Simulation summary

At the MS-PBEl level, Hf₄Al₂CB [P3̄m1, no. 164] shows a density of states N(E) averaged over approximately EF ± 0.2 eV of 0.441 states/eV per atom. According to HSE06, ordered Hf₀.₂₅Ti₀.₇₅N [Pmmm, no. 47] has a density of states N(E) averaged over approximately EF ± 0.2 eV of 0.292 states/eV per atom. At the r2SCAN level, CaBi [P6₃/mmc, no. 194] (+0.8% (0001) biaxial strain) shows a density of states N(E) averaged over approximately EF ± 0.2 eV of 0.336 states/eV per atom, a Fermi-surface average of vF of 7.707 10⁵ m/s and an average in-plane stress (σxx + σyy)/2 (tensile > 0) of 0.656 GPa. According to AM05, Zr₄GaC₂S [P6̄m2, no. 187] has a density of states N(E) averaged over approximately EF ± 0.2 eV of 0.275 states/eV per atom. At the PBEsol level, Pt₂Rh₃Al₅ [P4/mmm, no. 123] shows a density of states N(E) averaged over approximately EF ± 0.2 eV of 0.411 states/eV per atom. At the r2SCAN level, hcp Pt [P6₃/mmc, no. 194] (remark: doubtful) shows a density of states N(E) averaged over approximately EF ± 0.2 eV of 1.566 states/eV per atom. According to MS-B86bl, zinc-blende CuO (uniaxial strain ε = -2.4% along [110]) has a density of states N(E) averaged over approximately EF ± 0.2 eV of 1.193 states/eV per atom, a Fermi-surface average of vF of 2.748 10⁵ m/s, a strain energy per atom of 0.788 meV per atom and an axial stress under uniaxial loading (tensile positive) of -1.315 GPa. According to vdW-DF-cx, Ga₃NPAs [P3m1, no. 156] has a density of states N(E) averaged over approximately EF ± 0.2 eV of 0.085 states/eV per atom. According to WC, BaSrCu₂Ga₂ [P3̄m1, no. 164] has a density of states N(E) averaged over approximately EF ± 0.2 eV of 0.935 states/eV per atom. According to PBEsol, MnPd2Pt [P4/mmm] has a density of states N(E) averaged over approximately EF ± 0.2 eV of 1.033 states/eV per atom, a Fermi-surface average of vF of 3.208 10⁵ m/s, a spin polarization near the Fermi level of 16.42 %, a GH of 81.54 GPa, a Hill Young's modulus EH of 215.7 GPa and a C11 of 269.0 GPa. According to WC, MgVGe [P4/nmm, no. 129] has a density of states N(E) averaged over approximately EF ± 0.2 eV of 0.548 states/eV per atom. At the PBEsol level, Mg₄RhPd₂Au [R3̄m, no. 166] shows a density of states N(E) averaged over approximately EF ± 0.2 eV of 0.423 states/eV per atom. At the r2SCAN level, Sc4IrAu [P4/mmm] shows a density of states N(E) averaged over approximately EF ± 0.2 eV of 1.333 states/eV per atom. At the LDA level, PtAgCu [I4mm, no. 107] (at the lattice parameters of AuAgCu) shows a density of states N(E) averaged over approximately EF ± 0.2 eV of 0.410 states/eV per atom and a Fermi-surface average of vF of 7.528 10⁵ m/s. According to vdW-DF3-opt1, YAu₂Si₂ [I4/mmm, no. 139] has a density of states N(E) averaged over approximately EF ± 0.2 eV of 0.241 states/eV per atom. According to HSEsol+SOC, CaYPt₂ [P4/mmm, no. 123] has a density of states N(E) averaged over approximately EF ± 0.2 eV of 0.387 states/eV per atom and a Fermi-surface average of vF of 6.876 10⁵ m/s. According to r2SCAN, TaAl₄ [I4/m, no. 87] has a density of states N(E) averaged over approximately EF ± 0.2 eV of 0.511 states/eV per atom, a directionally averaged bare plasma frequency of 4.282 eV, an intraband plasma energy for polarisation parallel to the basal plane of 4.679 eV, a c-axis Drude plasma frequency of 3.349 eV, a direction-averaged ρλ of 12.93 10⁻¹⁶ Ω m² and a product of resistivity and electron mean free path in the ab plane of 10.86 10⁻¹⁶ Ω m². According to MS2, Lu₂PtAl₃ [R3̄m, no. 166] (at the lattice parameters of La₂PtAl₃) has a density of states N(E) averaged over approximately EF ± 0.2 eV of 0.592 states/eV per atom. At the MS-B86bl level, Ti₂TaN₃ [Immm, no. 71] shows a density of states N(E) averaged over approximately EF ± 0.2 eV of 0.408 states/eV per atom. According to LAK, Sc4InN2S [P-6m2] (on the lattice of Sc4InC2S) has a density of states N(E) averaged over approximately EF ± 0.2 eV of 0.476 states/eV per atom. According to PBEsol, CaLa2Ga3 [P4/mmm] has a density of states N(E) averaged over approximately EF ± 0.2 eV of 0.812 states/eV per atom. At the LDA+SOC level, ScSi₂ [Cmcm, no. 63] shows a density of states N(E) averaged over approximately EF ± 0.2 eV of 0.395 states/eV per atom. According to r²SCAN+D3(BJ)+SOC, Al₃SbTe₂ [Immm, no. 71] has a density of states N(E) averaged over approximately EF ± 0.2 eV of 0.274 states/eV per atom. At the HISS level, Zn₂Al₃ [R3̄m, no. 166] shows a density of states N(E) averaged over approximately EF ± 0.2 eV of 0.263 states/eV per atom.